| Formula | Symmetry | Case | Method | Remark | Result |
|---|---|---|---|---|---|
| film of AgInTe₂(110) (I-42d) on CsHgF₃(110) (Pm-3m) | - | - | r²SCAN+rVV10 with HSE06 band edges | - | VBM of AgInTe₂ relative to CsHgF₃ 2.09 eV; CBM of AgInTe₂ relative to CsHgF₃ 0.556 eV |
| film of HfO₂(010) (Pbca) on Ca₂Al₂O₅(010) (Ima2) | - | - | r²SCAN+rVV10 with HSE06 band edges | - | VBM of HfO₂ relative to Ca₂Al₂O₅ -0.0941 eV; CBM of HfO₂ relative to Ca₂Al₂O₅ 0.627 eV |
| K₃Sb(0001) (P6₃/mmc) grown on Al₅C₃N(0001) (P6₃/mmc) | - | - | r²SCAN+rVV10 | - | W_sep 0.272 J/m^2; minimum distance across the interface d_min 3.42 angstrom; interfacial dipole -0.452 eV |
| Zr₃Ga₅ | Cmcm, No. 63 | (111) surface | r2SCAN | - | surface energy per unit area 1.4 J/m^2 |
| ZnSe(110) (F-43m) grown on Na₂O(110) (Fm-3m) | - | - | r²SCAN+rVV10 | - | W_sep 1.34 J/m^2; minimum distance across the interface d_min 1.99 angstrom; interfacial dipole 3.30 eV |
| AgAlSe₂(101) (I-42d) grown on ZnTe(110) (F-43m) | - | - | r²SCAN+rVV10 | - | W_sep 0.278 J/m^2; minimum distance across the interface d_min 2.52 angstrom; interfacial dipole 0.0323 eV |
| P-4m2 Si3Ge(112) [diamond structure (110)] on P-4m2 CdZnTe2(100) [zincblende (110)] | - | - | r²SCAN+rVV10 | - | W_sep 1.21 J/m^2; minimum distance across the interface d_min 2.32 angstrom; interfacial dipole 0.539 eV |
| InGaAs₂(112) (P-4m2) [zincblende (110)] with a NbB(010) (Cmcm) overlayer | - | - | r²SCAN+rVV10 with HSE06 band edges | this method failed a lab check: a barrier's change between two metals on one substrate | Φ_Bn 0.166 eV; Φ_Bp 0.393 eV |
| amorphous Ba₀.₇La₀.₃O₁.₁₅ gate dielectric on 4H-SiC | - | - | dielectric-dependent PBE0 | a learned potential made the glass | theoretical energy gap of the insulator 4.19 eV |
| Mo₃B₂(110) (P4/mbm) grown on Si₂N₂O(010) (Cmc2₁) | - | - | r²SCAN+rVV10 | - | minimum distance across the interface d_min 1.47 angstrom; interfacial dipole -0.0783 eV |
| CdBr₂(0001) (P6₃mc) [4H polytype] grown on CaF₂(111) (Fm-3m), fit 2 | - | - | r²SCAN+rVV10 | - | W_sep 0.192 J/m^2; minimum distance across the interface d_min 3.09 angstrom; interfacial dipole -0.130 eV |
| interface of AlP₀.₈₇₅As₀.₁₂₅ with In₀.₁₂₅Ga₀.₈₇₅As₀.₃₇₅P₀.₆₂₅ (substrate: AlP(001)) | - | - | HSE06+SOC | - | CBM of In0.125Ga0.875As0.375P0.625 relative to AlP0.875As0.125 0.540 eV; VBM of AlP0.875As0.125 relative to In0.125Ga0.875As0.375P0.625 -0.830 eV; theoretical E_g(AlP0.875As0.125) 2.13 eV; theoretical E_g(In₀.₁₂₅Ga₀.₈₇₅As₀.₃₇₅P₀.₆₂₅) 1.84 eV |
| MgSc₂S₄(100) (Fd-3m) grown on ZnGa₂S₄(100) (I-4) | - | - | r²SCAN+rVV10 | - | W_sep 1.53 J/m^2; minimum distance across the interface d_min 2.22 angstrom; interfacial dipole 0.166 eV |
| Be₃Ti/amorphous Al₂O₃ interface | - | - | r2SCAN | a learned potential made the glass; this method failed a lab check: effective work function on HfO₂ | effective workfunction Φ_eff 3.71 eV |
| chalcopyrite silver gallium telluride | - | - | r²SCANh | - | net magnetic moment μ 0.0 μB/atom |
| CuSe₂(010) (Pnnm) grown on Hf₂Ge(211) (I4/mcm) | - | - | r²SCAN+rVV10 | - | W_sep 2.78 J/m^2; minimum distance across the interface d_min 2.35 angstrom; contact potential difference Φ(CuSe₂) − Φ(Hf₂Ge) 0.944 eV |
| film of KBr(100) (Fm-3m) on WO₃(001) (P4/nmm) | - | - | r²SCAN+rVV10 with HSE06 band edges | - | VBM of KBr relative to WO₃ 1.54 eV; CBM of KBr relative to WO₃ 5.39 eV |
| Na₃Sn | I4/mmm, No. 139 | - | r2SCAN | - | density 2.82 g/cc; formation energy ΔE_cp relative to the most competing phases 36 meV/atom; cohesive energy per atom 1.81 eV/atom; electronic density of states at the Fermi level N(E_F) 0.33 per eV per atom |
| Y₂Ni₃B₆ | Cmmm, No. 65 | - | r2SCAN | - | maximum on-site magnetic moment 0.31 μ_B; saturation magnetisation μ_0M_s 0.06 T; spin polarization ratio at the Fermi energy (absolute value) 17 %; energy by which FM order is favored over the best competing order 4 meV per magnetic atom |
| Bi₂GeTe₄(0001) (R-3m) grown on Si(110) (Fd-3m), fit 2 | - | - | r²SCAN+rVV10 | - | W_sep 0.752 J/m^2; minimum distance across the interface d_min 2.51 angstrom; interfacial dipole 0.0945 eV |
| film of NaScO₂(0001) (R-3m) on CuInS₂(101) (I-42d) | - | - | r²SCAN+rVV10 with HSE06 band edges | - | VBM of NaScO₂ relative to CuInS₂ 0.213 eV; CBM of NaScO₂ relative to CuInS₂ 4.81 eV |
| Sb₃Pb/amorphous Al₂O₃ interface | - | - | r2SCAN | a learned potential made the glass; this method failed a lab check: effective work function on HfO₂ | effective workfunction Φ_eff 4.34 eV |
| KNdS₂(10-14) (R-3m) with a TaS₂(0001) (P6₃/mmc) overlayer | - | - | r²SCAN+rVV10 with HSE06 band edges | this method failed a lab check: a barrier's change between two metals on one substrate; 4f levels left out | Φ_Bn 2.72 eV; Φ_Bp 0.352 eV |
| Pm-3m NbO(100) on Fm-3m Au(111), fit 2 | - | - | r²SCAN+rVV10 | - | W_sep 3.16 J/m^2; minimum distance across the interface d_min 2.71 angstrom; contact potential difference Φ(NbO) − Φ(Au) -2.13 eV |
| MnPb/amorphous HfO₂ interface | - | - | r²SCAN with HSE06 band edges | a learned potential made the glass; doubtful | Φ_Bp 3.79 eV |
| Rh₂P(111) (Fm-3m) grown on GdNbO₄(110) (C2/c), fit 3 | - | - | r²SCAN+rVV10 | - | minimum distance across the interface d_min 2.17 angstrom; interfacial dipole 1.39 eV |
| La₂SiO₅(−101)/Ir(111) interface | - | - | r²SCAN+rVV10 | this method failed a lab check: a work of adhesion's change between two substrates | W_sep 1.27 J/m^2; metal–substrate work of adhesion W_a (not exceeding 2σ_metal) 1.27 J/m^2; Young's contact angle 124 degrees |
| Nb₂O₅(111)/Ni(111) interface | - | - | r²SCAN+rVV10 | this method failed a lab check: a work of adhesion's change between two substrates | W_sep 1.29 J/m^2; metal–substrate work of adhesion W_a (not exceeding 2σ_metal) 1.29 J/m^2; Young's contact angle 119 degrees |
| film of Ag₂O₃(010) (Fdd2) on Cu₂ZnSnS₄(001) (I-4) | - | - | r²SCAN+rVV10 with HSE06 band edges | - | VBM of Ag₂O₃ relative to Cu₂ZnSnS₄ -0.588 eV; CBM of Ag₂O₃ relative to Cu₂ZnSnS₄ -0.217 eV |
| film of SrCO₃(100) (Pnma) on Ca₂Ge(100) (Pnma) | - | - | r²SCAN+rVV10 with HSE06 band edges | - | VBM of SrCO₃ relative to Ca₂Ge -5.41 eV; CBM of SrCO₃ relative to Ca₂Ge 0.301 eV |
| SnS on PbBi2Te4 | - | - | r²SCAN+rVV10 with HSE06 band edges | - | CBM of SnS relative to PbBi₂Te₄ 1.87 eV |
| CaBr₂(010) (Pnnm) grown on SrTiO₃(110) (Pm-3m) | - | - | r²SCAN+rVV10 | - | W_sep 0.941 J/m^2; minimum distance across the interface d_min 2.18 angstrom; interfacial dipole 1.43 eV |